First-principles data

r²SCANh gives K2SnTeO6 in No. 146 a calculated widest DOS gap near the Fermi level E_F of 4.236 eV and a calculated occupied-unoccupied gap of 4.236 eV.
r²SCAN predicts that an antimony substitutional on zinc (Sb(Zn)) in monoclinic ZnWO4 (1/4 substitution) has a net spin magnetic moment per cell of 1 Bohr magnetons and a largest atomic spin magnetic moment of 0.172 Bohr magnetons.